DFT results

With HSE06, we obtain for Ta substituting for Ti (site 1 of 2) in Ti3GeO8 (space group P-4m2) (1 in 12) (remark: doubtful: it includes the strain energy of another functional's geometry) a substitution energy E_sub of 1.46 eV.

Calculations on a neutral sulfur-site vacancy (V_S) (site 1 of 5) in TaZr2Hf2S10 (space group #164) (periodic cell with 45 atoms) with r2SCAN+D3(BJ) yield an average outward displacement of the defect's nearest neighbors of 0.281 Å and a largest atomic shift in the host crystal of 0.302 Å.

Calculations on HfZrRuCo (space group F-43m) with r2SCAN+SOC yield a mean density of states in a window of roughly ±0.2 eV centred on E_F of 0.403 states/eV per atom, a maximum local spin moment of 1.452 μ_B and a largest magnitude of the atomic orbital moment μ_L of 0.057 μ_B.

Calculations on InAu6Cu2 (space group #71) with r²SCAN yield a B_0 of 138 GPa.